* Zr3Si3N8 [R3]: PET-MAD-S 1.6 (machine-learned potential) bulk modulus B 167 GPa
* MgZnSe2 [P3m1]: GW (G0W0 from PBE) theoretical lowest direct band-gap energy E_dir 2.862 eV
* ordered Ge0.5Si0.5O2 [F-43m], constrained to the SnSiO4 lattice: DFT-PBE me* 0.35 m_e
* ordered SnS1.5Se0.5 [Imm2], uniaxial [100] strain of +2.4%: DFT (r2SCAN) V/N 24.9 Å³/atom
* Co5Pd3 [Pm], +0.5% equibiaxial strain in (100): MEAM (force field) strain energy 0.687 meV atom⁻¹, ⟨σ∥⟩ (tension positive) 1.737 GPa
* TiZrGe [Cmcm]: DFT-PBEsol electronic density of states at the Fermi level N(EF) 1.216 states/eV per atom
* TiCoPtRu [Pmmm]: DFT-PBEsol V/N 13.1 Å³/atom
* zinc-blende AlAs [F-43m], -4.5% biaxial strain in the (001) plane: PBE0@PBE theoretical energy band gap 2.39 eV [experiment: unstrained AlAs (zinc blende, F-43m): band gap 2.15 eV (300 K, indirect)]